With r2SCAN, of the electrons alone, at long wavelengths, we obtain for antifluorite magnesium silicide a birefringence δ of 0.000 and a RI of 3.570. Measurements on Mg2Si (Fm-3m) find a refractive index of 4 (at 550 nm, approximate value).
Calculations on SnNiF6 in #148 with r2SCAN+U yield a computed bandgap of 4.49 eV.
With the Bethe-Salpeter equation (on r2SCAN's bands), we obtain for MnSr2LiH6 in #166 a S_1 exciton binding energy (BSE) of 1.114 eV, an energy difference ΔE between the first non-dark singlet state and the lowest singlet state of 695 meV and an exciton singlet–triplet splitting of 416.6 meV.
Calculations on NaPH2S4 in P21 with r2SCAN yield a mass per unit volume of 1.85 g cm⁻³, a signed distance to the hull of all other phases (positive above) of 19 meV/atom and an atomisation energy per atom of 3.10 eV per atom.